Simulation summary

Task: estimate the r2SCAN meta-GGA result for the scandium zirconium nitride ScZrN2 (P4/mmm).
Answer: ω_p 6.53 eV, Fermi-surface rms average of v_F 9.43 ×10⁵ m/s, product of resistivity and mean free path 11.1 ×10⁻¹⁶ Ω m², ω_p,min 6.50 eV, maximum plasma frequency 6.55 eV and resistivity scaling figure of merit ρλ for the best axis 11.0 ×10⁻¹⁶ Ω m²

Task: estimate the r2SCAN meta-GGA result for NbVW2 (Immm).
Answer: ω_p 7.05 eV, Fermi-surface rms average of v_F 6.10 ×10⁵ m/s, product of resistivity and mean free path 6.74 ×10⁻¹⁶ Ω m², ω_p,min 6.53 eV, maximum plasma frequency 7.40 eV and resistivity scaling figure of merit ρλ for the best axis 6.36 ×10⁻¹⁶ Ω m²